Task: estimate the r²SCAN+rVV10 result for triclinic Gd₇CoI₁₂ (#1).
Answer: average on-site force constant of Gd 101 N/m, average on-site force constant of Co 160 N/m and average on-site force constant of I 53 N/m